DFT results

## corundum (Al₂O₃), substitutional Zn impurity at the Al site next to a substitutional N impurity at the O site, charge -1, spin 1/2, about C1 symmetry, nucleus: Al with 5 O at 1.89 to 1.95 Å and 1 N at 1.94 Å, 1.94 Å from the atom with the most spin
HSE06 hybrid DFT results
remark: the isotropic part lacks core polarization
principal ²⁷Al hyperfine coupling of smallest magnitude: -15.2 MHz
²⁷Al principal hyperfine constant Aii (middle in magnitude): -18.7 MHz
²⁷Al principal hyperfine constant Aii (largest in magnitude): -18.8 MHz

## the reaction Co(iPr-amd)2(g) + 2 SiH3CH3(g) → CoSi2(s) + 2 CH3CH(CH3)NCCH2(g) + 2 CH3CN(g) + 2 C2H4(g) + 7 H2(g), iPr-amd: N,N'-diisopropylacetamidinate
RPBE//rev-vdW-DF2 results
remark: this method missed its lab check, putting depositions too far uphill
ΔE_rxn (electronic): 5.05 eV
Gibbs reaction energy at 200 °C, all gases at 1 bar each: -3.10 eV
Gibbs reaction energy at 300 °C, all gases at 1 bar each: -4.51 eV
Gibbs reaction energy at 400 °C, all gases at 1 bar each: -5.93 eV